With RPBE on rescaled rev-vdW-DF2 geometries, we obtain for a substitutional Ni atom in the top layer of Ru(10-11) (remark: the same calculation in rev-vdW-DF2 missed its lab check on pure metals) a substitution energy E_sub (Ni from FM bulk Ni, Ru to bulk Ru) of -0.25 eV and an energy change on moving the impurity to this site from an equivalent site 4.4 Å below the surface of -0.59 eV.

With r²SCAN+rVV10 on rescaled rev-vdW-DF2 geometries, we obtain for Ge substituted for a single top-layer Ti atom at the Si/Ti-terminated (131) face of C54-structured TiSi2 (shortest axis a, longest axis c) (remark: the same calculation in rev-vdW-DF2 missed its lab check on pure metals) a Ge_Ti defect formation energy with chemical potentials from solid Ge and solid Ti of 1.42 eV and an energy change on moving the impurity to this site from an equivalent site 4.6 Å below the surface of -2.94 eV.

With BEEF-vdW on rescaled rev-vdW-DF2 geometries, we obtain for Zr in place of one Mo atom 2.4 Å below the Si-terminated hexagonal MoSi2(10-11) surface (remark: the same calculation in rev-vdW-DF2 missed its lab check on pure metals) a Zr_Mo defect formation energy with chemical potentials from solid Zr and solid Mo of 0.37 eV and an energy change on moving the impurity to this site from an equivalent site 4.6 Å below the surface of 0.11 eV.

Calculations on W substituting for one Ti atom at a depth of 5.1 Å in Si/Ti-terminated TiSi(210) (setting with a > c > b) with rev-vdW-DF2 (remark: this method missed its lab check on pure metals) yield a W_Ti defect formation energy with chemical potentials from solid W and solid Ti of 1.39 eV.